Computed values

RbNaMgO2, (001) film, about 9 Å thick (on the ordered crystal's own axes), with Tl for the outermost Rb; r2SCAN meta-GGA; ionisation energy 4.2 eV
(100)-oriented Cu₂GeSe₂Te surface in Imm2, 6.1 Å slab; r2SCAN meta-GGA; average nearest-neighbour interatomic distance 2.393 Å; distance between the top and bottom atomic planes of the slab 4.450 Å; shortest interatomic contact 2.335 Å
Nb₂WMoSe₈ (niobium tungsten molybdenum selenide) in P3m1, chromium substitutional on niobium (site 1 of 2), site fraction 1/8; r2SCAN+rVV10; DOS near EF (about ±0.4 eV) 0.200 states/eV per atom; electron spin polarization in an energy window around EF -34.40 %; largest atomic spin magnetic moment 2.577 μ_B
Sc₈As₃Te₄S in R3̄m, neutral tellurium on the arsenic site, periodic cell with 32 atoms; DFT-LDA; DOS near EF (about ±0.4 eV) 0.498 states/eV per atom
MgCd₅HgTe₇ (magnesium cadmium mercury telluride) in P1, bismuth substitutional on tellurium (site 5 of 7), site fraction 1/14; HSE06 hybrid DFT (remark: doubtful: it includes the strain energy of another functional's geometry); energy of substitution 2.3 eV
SnPt2O6, neutral O vacancy (next to 3 Pt) in a sheet, 27-atom cell; HSE06 hybrid DFT (remark: doubtful); CBM depth below vacuum 5.7 eV
TiVInC (titanium vanadium indium carbide) in P6₃mc, (112̄0) facet, 4.6 Å slab; r2SCAN meta-GGA; electron work function 3.9 eV
Ti-Fe compound Ti₄Fe in I4/m, (100) facet, 10.6 Å slab; DFT-LDA; DOS near EF (about ±0.2 eV) 1.339 states/eV per atom